α-cristobalite SiO2(101) with 4.9 single silanols per nm², etch step (*O)SiF3 + HF(g) + MeOH(g) → *OH + CH3OH(g) + SiF4(g) (HF breaking the last Si-O back bond, with MeOH as the proton's relay; once the site has reacted with 2 HF), 1.63 nm² cell by r2SCAN+rVV10 -> ZPE correction to the coadsorption energy of both molecules before reaction 0.16 eV, zero-point contribution to ΔE_rxn from separated reactants to separated products 0.07 eV
β-Ga2O3(010) hydroxylated to 5.8 terminal OH and 5.8 bridging OH per nm², etch step *Ga + *OH + HF(g) + HF(g) → *Ga-F + HF(g) + H2O(g) (HF turning OH into H2O, with a second HF as the proton's relay), 1.37 nm² surface cell by r2SCAN+rVV10 -> ZPE correction to the coadsorption energy of both molecules before reaction 0.15 eV, zero-point contribution to ΔE_rxn from separated reactants to separated products -0.01 eV
fluorinated α-Al2O3(1-102), with 8.2 terminal F and 8.2 bridging F per nm², etch step *AlF + *O + HF(g) + HF(g) → *AlF-F + *O-H + HF(g), where F is shared with Al (HF splitting its H-F bond over AlF and O, with a second HF as the proton's relay), at a site with one Al that starts bonded to O at 1.83, O at 1.85, O at 1.88, O at 1.94, O at 2.00 and F at 1.93 Å, 1.22 nm² cell by r2SCAN+rVV10 (remark: the surface is metastable, as it has a lower form) -> ZPE correction to the coadsorption energy of both molecules before reaction 0.12 eV